| Compound | Theory | Be-O distance (centre to ligand) [Å] | Intrinsic atomic orbital charge on the central Be [e] | Bader charge on the central Be [e] |
|---|---|---|---|---|
| gaseous Be(OiPr)2 | PBE0-D3(BJ) | 1.415 | 1.65 | 1.72 |